| Compound | Case | Method | Remark | ⁵⁵Mn quadrupole coupling constant CQ [MHz] |
|---|---|---|---|---|
| wurtzite GaN | O_N–Mn_Ga complex, charge 0, spin 5/2, about Cs symmetry, nucleus: Mn with 3 N at 2.05 Å and 1 O at 2.16 Å, part of the defect and with the most spin | DD-PBE0 on HSE06 geometries | not checked against measurements | 54.5 |